PET-OMAD-S (machine-learned potential) gives the Pd4 Sc1 Sn2 Y1 (11-20) surface [R-3m] (9.3 Å thick film) a surface energy γ of 1.08 J/m2.
r2SCAN+D3(BJ)-ATM gives the Be1 Li1 N1 (001) surface [P21/c] (11.8 Å thick film) a conduction band minimum below the vacuum level of 3.11 eV.
HSE gives a Ge_Al center in Al1 Fe1 O6 Sr2 [P4/mmm] (1-in-4 replacement) (remark: doubtful: it includes the strain energy of another functional's geometry) a substitution energy of 1.49 eV.
GGA-PBEsol predicts that an Al_In center in Ag1 Cd2 In1 S4 [I-42m] (1-in-5 replacement) has a calculated width of the largest electronic gap close to EF of 0.695 eV and a calculated energy gap between occupied and unoccupied states of 0.695 eV.